MgTi2O10P2 in P21/c, Mg self-interstitial | r²SCAN with HSE06 band edges (remark: further charges may be stable) | unpaired electrons (charge +2): 0.00 | unpaired electrons (charge +1): 1
Mg2SiO4 in Cmc21, single Mg ↔ Si site swap, charge: 0 | r²SCAN | energy to exchange two nearby atoms: 1.27 eV
(001) Ga2Co3Ge2 surface in Immm, terminated by half a layer of Co, with Ga beneath | r²SCAN | tensile surface stress averaged over directions: 0.5 N/m
HfTi3O8 in P-1, N on O's site, site 2i at 0.04 0.04 0.38 | r²SCAN with HSE06 band edges (remark: further charges may be stable) | emission width at 300 K (electron capture at charge 0): 0.64 eV